{"formula": "Sc6SiTe5", "sg": "C2/m, No. 12", "xc": "DFT (r2SCAN)", "mean Bader atomic volume of scandium [Å³]": 12.5, "mean Bader atomic volume of silicon [Å³]": 32.3, "mean Bader atomic volume of tellurium [Å³]": 38.2}